Computed values

1. surface reaction CH₃CHCHC(CH₃)O* → CH₃CCHC(CH₃)O* + H* over θ-CuAl₂(101) (Al/Cu termination): harmonic transition-state theory on optB88-vdW//rev-vdW-DF2 (remark: the same calculation in rev-vdW-DF2 missed its lab check on barriers; the surface itself rearranges) log10 k_b (s⁻¹ per site, unit coverages) at 300 °C 8.0
2. surface step Si₃H₈* + F* → SiH₃SiH₂SiH₂* + HF* on the Si-terminated (112) surface of tetragonal WSi₂ with 14.5 pre-adsorbed F per nm², slab cell with a surface area of 1.24 nm²: harmonic transition-state theory on r2SCAN+rVV10//rev-vdW-DF2 (remark: the same calculation in rev-vdW-DF2 missed its lab check on clean surfaces' barriers; the surface itself rearranges; the layer rearranges into a lower form than its reference; the layer rearranges into a higher form than its reference, and a lower one may exist; the layer has a lower arrangement that the search missed; may include a further rebuilding of the surface) log10 k_b (s⁻¹ per site, unit coverages) at 300 °C -3.5
3. reaction SiH3CH3* → SiH2CH3* + H* on Si-terminated tetragonal MoSi2(112) precovered with 3.6 (Cp) per nm², slab cell with a surface area of 1.65 nm²: harmonic transition-state theory on RPBE//rev-vdW-DF2 (remark: the layer rearranges into a higher form than its reference, and a lower one may exist; the search may have missed a lower arrangement of the layer) log10 k_b (s⁻¹ per site, unit coverages) at 300 °C 4.3, log10(reaction probability per collision from the gas) at 300 °C, site blocking by the layer ignored -20.1
4. the reaction Ru(cyclo[C(CHCH3)CHCHCHCH])(dmpd)* → Ru(dmpd)* + cyclo[C(CHCH3)CHCHCHCH]* on Ru(0001), dmpd: 2,4-dimethylpentadienyl: harmonic transition-state theory on optB88-vdW//rev-vdW-DF2 (remark: the same calculation in rev-vdW-DF2 missed its lab check on barriers) log10 k_b (s⁻¹ per site, unit coverages) at 300 °C 3.9
5. the reaction Al(CH3)2Cl2* + TiCl3* → Ti(CH3)Cl3* + Al(CH3)Cl2* on Al-terminated Al3Ti(110): harmonic transition-state theory on r2SCAN+rVV10//rev-vdW-DF2 (remark: the same calculation in rev-vdW-DF2 missed its lab check on barriers; the barrier may be too low, as DFT didn't follow the whole path; only an estimate, as no saddle converged) log10 k_b (s⁻¹ per site, unit coverages) at 300 °C 0.1
6. reaction Al(EtCp)I2* → AlI2* + (EtCp)* on Al-terminated Ni2Al3(10-11): harmonic transition-state theory on RPBE//rev-vdW-DF2 log10 k_b (s⁻¹ per site, unit coverages) at 300 °C 2.4, log10 of the reactive sticking probability at 300 °C -0.8
7. *Mo(NH)I₃ → *Mo(HI)NI₂ on β-Mo₂N(001) (Mo/N termination): harmonic transition-state theory on r2SCAN+rVV10//rev-vdW-DF2 (remark: the same calculation in rev-vdW-DF2 missed its lab check on barriers; only an estimate, as no saddle converged) base-10 logarithm of the reverse reaction rate constant in s⁻¹ at 300 °C 8.5
8. bond scission SiH₃Cl* → SiH₂Cl* + H* on Ru/Si-terminated CsCl-structure RuSi(110) bearing 2.1 coadsorbed trimethylenemethane per nm², 0.97 nm² cell, tmm: trimethylenemethane: harmonic transition-state theory on rev-vdW-DF2 (remark: this method missed its lab check on clean surfaces' barriers) log10 k_b (s⁻¹ per site, unit coverages) at 300 °C 9.1, log10(reaction probability per collision from the gas) at 300 °C, site blocking by the layer ignored 0.0
9. reaction Ir(MeCp)(chd)* + O* → Ir(cyclo[CH2CHCHCHCHCH])(MeCp)* + OH* on Ir(111), chd: 1,3-cyclohexadiene: harmonic transition-state theory on rev-vdW-DF2 (remark: this method missed its lab check on barriers; an adsorbate's ring lies on the surface, and has nearly left its metal) log10 k_b (s⁻¹ per site, unit coverages) at 300 °C -17.8
10. the reaction Al(CH3)3* → Al(CH3)2* + CH3* on Al/Ir-terminated IrAl(110) precovered with 2.9 CH2CHCH2 per nm², 1.02 nm² cell: harmonic transition-state theory on rev-vdW-DF2 (remark: this method missed its lab check on clean surfaces' barriers; no saddle, as the path falls straight to the products) log10 k_b (s⁻¹ per site, unit coverages) at 300 °C 5.5, log10(reaction probability per collision from the gas) at 300 °C, site blocking by the layer ignored 0.0
11. the reaction SiH2(CH3)2* → SiH2CH3* + CH3* on Ni(111): harmonic transition-state theory on RPBE//rev-vdW-DF2 (remark: the path may rise further; it probably has a faster way to split; only an estimate, as no saddle converged; further bonds break past the saddle) log10 k_b (s⁻¹ per site, unit coverages) at 300 °C 5.5, log10 of the reactive sticking probability at 300 °C -6.5
12. SiBrI₃(ads) → SiI₃(ads) + Br(ads) on clean Si-terminated ZrSi₂(021), axes c < a < b: harmonic transition-state theory on r2SCAN+rVV10//rev-vdW-DF2 (remark: the same calculation in rev-vdW-DF2 missed its lab check on barriers; the surface itself rearranges; only an estimate, as no saddle converged) log10 k_b (s⁻¹ per site, unit coverages) at 300 °C -6.5, log10 of the reactive sticking probability at 300 °C -0.6
13. the reaction SiH3SiH2* → SiH3* + SiH2* on Si-terminated Mo3Si(110) precovered with 14.8 Si per nm², 1.35 nm² cell: harmonic transition-state theory on RPBE//rev-vdW-DF2 (remark: the surface itself rearranges; an adsorbed state may be short-lived; the layer has a lower arrangement that the search missed) log10 k_b (s⁻¹ per site, unit coverages) at 300 °C 0.2
14. SiH₂I₂(ad) → SiH₂I(ad) + I(ad) on NiSi(111) (Ni/Si-terminated) with dmap precoverage 1.9 nm⁻², 1.54 nm² cell, dmap: 1-dimethylamino-2-propoxide: harmonic transition-state theory on RPBE//rev-vdW-DF2 (remark: the layer has a lower arrangement that the search missed) log10 k_b (s⁻¹ per site, unit coverages) at 300 °C -10.9, log10(reaction probability per collision from the gas) at 300 °C, site blocking by the layer ignored -8.7
15. H₂* → 2 H* on aluminum/cobalt-terminated CoAl(110) precovered with 7.7 CH₃* per square nanometre, slab cell with a surface area of 0.91 nm²: harmonic transition-state theory on rev-vdW-DF2 (remark: this method missed its lab check on clean surfaces' barriers) log10 k_b (s⁻¹ per site, unit coverages) at 300 °C -3.9, log10(reaction probability per collision from the gas) at 300 °C, site blocking by the layer ignored -11.7
16. reaction Rh(CH2CHCHCH2)(Cp)* → Rh(Cp)* + CH2CHCHCH2* on Rh(211): harmonic transition-state theory on rev-vdW-DF2 (remark: this method missed its lab check on barriers; an adsorbate's ring lies on the surface, and has nearly left its metal; DFT didn't follow the whole path) log10 k_b (s⁻¹ per site, unit coverages) at 300 °C 0.8
17. surface step Al(CH₃)₃(ads) → Al(CH₃)₂(ads) + CH₃(ads) on Al/Ni-terminated NiAl(110) with a preadsorbed iPr-amd coverage of 1.2 nm⁻², 1.64 nm² cell, iPr-amd: N,N'-diisopropylacetamidinate: harmonic transition-state theory on RPBE//rev-vdW-DF2 (remark: the saddle has no imaginary mode on a rigid slab) log10 k_b (s⁻¹ per site, unit coverages) at 300 °C 3.7
18. AlH(CH₃)₂* dissociation to Al(CH₃)₂* and H* on the Al/Sc-terminated Al₃Sc(111) surface at a preadsorbed Cl coverage of 8.6 nm⁻², slab cell with a surface area of 1.16 nm²: harmonic transition-state theory on optB88-vdW//rev-vdW-DF2 (remark: the same calculation in rev-vdW-DF2 missed its lab check on clean surfaces' barriers; the layer rearranges into a higher form than its reference, and a lower one may exist; the saddle has no imaginary mode on a rigid slab) log10 k_b (s⁻¹ per site, unit coverages) at 300 °C 9.0
19. the reaction Si2H6* + I* → SiH3SiH2* + HI* on Si-terminated TiSi(210) (axes b < c < a): harmonic transition-state theory on r2SCAN+rVV10//rev-vdW-DF2 (remark: the same calculation in rev-vdW-DF2 missed its lab check on barriers; only an estimate, as no saddle converged) log10 k_b (s⁻¹ per site, unit coverages) at 300 °C 8.9
20. surface step SiCl₃OC(CH₃)(CHC(CH₃)(O))* → acac* + SiCl₃* on the Co/Si-terminated CoSi₂(110) surface, acac: acetylacetonate: harmonic transition-state theory on rev-vdW-DF2 (remark: this method missed its lab check on barriers; only an estimate, as no saddle converged) log10 k_b (s⁻¹ per site, unit coverages) at 300 °C 2.2, log10 of the reactive sticking probability at 300 °C 0.0
21. reaction SiCl₃OC(CH₃)(CHC(CH₃)(O))* ⟶ acac* + SiCl₃* on a ScSi(010) slab terminated by Sc and Si (cell axes ordered c < a < b), acac: acetylacetonate: harmonic transition-state theory on rev-vdW-DF2 (remark: this method missed its lab check on barriers; the path may rise further; it probably has a faster way to split; only an estimate, as no saddle converged) log10 k_b (s⁻¹ per site, unit coverages) at 300 °C -4.6, log10 of the reactive sticking probability at 300 °C 0.0
22. the reaction CO* → C* + O* on Si-terminated NiSi2(111) precovered with 15.6 Si per nm², 1.15 nm² cell: harmonic transition-state theory on RPBE//rev-vdW-DF2 (remark: the surface itself rearranges; an adsorbed state may be short-lived; the barrier may be too high, as the path starts above the reactants' lowest state) log10 k_b (s⁻¹ per site, unit coverages) at 300 °C 2.4
23. SiCl₃I(ads) → SiCl₃(ads) + I(ads) on Si-terminated Mo₅Si₃(110): harmonic transition-state theory on RPBE//rev-vdW-DF2 log10 k_b (s⁻¹ per site, unit coverages) at 300 °C -0.9, log10 of the reactive sticking probability at 300 °C -9.1
24. reaction Co(CH3N(CH3)CH2CHN(CH3)CH3)Cl* → CoCl* + CH3N(CH3)CH2CHN(CH3)CH3* on Co(0001): harmonic transition-state theory on RPBE//rev-vdW-DF2 (remark: a lower minimum than the products' lies just after the saddle; an earlier saddle may be higher) log10 k_b (s⁻¹ per site, unit coverages) at 300 °C 4.9